Compound & Space group & Functional & Remark & Energy of mixing from CsKS and TlKS in the Pnma structure [meV/atom] \\
\hline
CsTl₃K₄S₄ & Pm, no. 6 & DFT-PBEsol & doubtful: the cell and its end members may not have kept one structure & 15.30 \\